Computed values

reaction CH2CHO* + O* → CH2CO* + OH* on the Mo(110) surface by rev-vdW-DF2 (remark: this method missed its lab check) => activation energy Ea (reference: reactants adsorbed separately) 1.61 eV
Langmuir–Hinshelwood step acac(a) + N2H4(a) → Hacac(a) + NH2NH(a) over Ru(10-15), Hacac: acetylacetone (enol), acac: acetylacetonate by rev-vdW-DF2 (remark: this method missed its lab check) => activation energy Ea (reference: reactants adsorbed separately) 0.57 eV
reaction CHCHC* + O* → CCHC* + OH* on the Rh(111) surface by RPBE//rev-vdW-DF2 => activation energy Ea (reference: reactants adsorbed separately) 1.56 eV
the reaction CCHCHCCCHO* + O* → CCHCHCCCO* + OH* on Ir(211) by r²SCAN+rVV10//rev-vdW-DF2 (remark: the same calculation in rev-vdW-DF2 missed its lab check) => activation energy Ea (reference: reactants adsorbed separately) 1.75 eV